Computed values

Formula	Symmetry	Method	Remark	Result
SnV4O12	P-1	r2SCAN meta-GGA	-	density 3.72 g/cm³; energy above competing phases 38 meV/atom; cohesive energy 5.63 eV/atom
δ-Cr	-	r2SCAN meta-GGA	-	formation energy 0.35 eV per atom
monoclinic SrBiO3	-	strained cells' levels (r2SCAN, without spin-orbit coupling)	-	electrons' deformation potential 4.2 eV
Mg3Ga4O9	Cmm2	HSE06 hybrid DFT	-	formation energy -2.15 eV per atom
BeGeAs2	I-42d	phonons at Γ and the response to a field (r2SCAN)	-	static permittivity, as AMSET was given it 12.2; polar phonon's effective energy 34 meV
MnFeGa2	P4/mmm	r2SCAN+rVV10	-	ratio of the second-greatest to the greatest of the three principal plasma energies 0.92; share of sunlight that a flat surface absorbs 48 %; transmittance of daylight through a film 10 nm thick 25 %; plasmonic quality −ε1/ε2 at 633 nm 0.00; reflectance at 633 nm 47 %; contrast of the reflectance between polarisations at 633 nm 5 points
BaCaTi2O6	I4mm	HSE06 hybrid DFT	-	theoretical least direct gap 3.67 eV; theoretical band gap with spin-orbit coupling 3.67 eV; density 4.91 g/cm³; energy above competing phases 40 meV/atom
ScGaN2	Pna21	Slack's formula on r2SCAN's elastic constants	-	lattice thermal conductivity at 300 K by Slack's formula 4.3 W/(m K)
SrCuScTe3	Cmcm	HSE06 hybrid DFT	-	volume 27.9 Å³ per atom
Sr2RhCu	P6_3/mmc	vdW-DF3-opt2	-	net magnetic moment 0.00 μB per atom
MgAg3Al	P2_1/c	r2SCAN meta-GGA	-	theoretical band gap 0.00 eV
Li2CuGa	F-43m	r2SCAN meta-GGA	-	resistivity at 300 K 7.0 μΩ cm
TiV3	P4/nmm	Meep, on r2SCAN	-	wire-grid extinction ratio at 248 nm 25.6 dB; wire-grid transmittance at 248 nm 64 %
Re7Ni9	I4/mmm	r2SCAN meta-GGA	-	shear modulus 113 GPa; Young's modulus 301 GPa
FeAlTiO5	Cmc2_1	Meep, on r2SCAN+U with the gap of HSE06	-	wire-grid extinction ratio at 248 nm 15.9 dB; wire-grid transmittance at 248 nm 59 %
Ba2Pd6As5	I4/mmm	r2SCAN meta-GGA	-	formation energy -0.71 eV per atom
LaCuOTe	P4/nmm	DD-r2SCANH with spin-orbit coupling	-	excess of the least direct gap over the band gap by DD-r2SCANH 0.00 eV
Tb3MgCd2	Cmmm	r2SCAN meta-GGA	-	density 7.59 g/cm³; energy above competing phases -6 meV/atom; states at Fermi level 0.93 per eV per atom
Fe-langasite Sr3Fe3SbSi2O14	-	r2SCAN+U	the magnetic order is undecided	net magnetic moment 0.22 μB per atom
SrSc2O2	I4/mmm	r2SCAN+rVV10, for the best-conducting or the mean polarisation	above a zero of ε1 at 2.22 eV that is too damped to count	energy of the lowest plasmon for the best-conducting or the mean polarisation 11.98 eV
BaGa2H2	P-3m1	r2SCAN, with independent particles	-	film's extinction coefficient k at 193 nm 1.74; film's refractive index n at 193 nm 1.11
Y2Rh9B6	P6/mmm	r2SCAN meta-GGA	-	formation energy -0.70 eV per atom
Mg2OS	Pmmn	r2SCAN meta-GGA	-	theoretical band gap 3.94 eV
Ca2Tl2N	P-3m1	rev-vdW-DF2	-	net magnetic moment 0.00 μB per atom